Computed values

rev-vdW-DF2 run on Si(100)-(2×1) surface made up of H–Si–Si–OH dimers with all OH groups on one side of the row, band of the rock of CH3 bonded to C (mixed with the N-C stretch of CH2 bonded to C and N; the 2nd highest in wavenumber of 3 such; 3 modes per cell) at the reacting site after the step O-H* + Hf(NEtMe)4 → O-Hf(NEtMe)3* + HNEtMe, simulation cell of 1.2 nm² (remark: not checked against measurements; the product may have lower forms) finished: IR intensity per cell with the field normal to the surface = 39 km/mol
PBEsol run on α-cristobalite SiO2(101) with a single-silanol density of 4.9 nm⁻², band of the bend of OH bonded to Si (the lower in wavenumber of 2 such; one mode per cell) at the reacting site before the step Mo(CO)6 → Mo(CO)5* + CO, simulation cell of 1.6 nm² (remark: not checked against measurements; rough, from few k-points) finished: infrared intensity per cell, sum of the two in-plane polarizations = 48 km/mol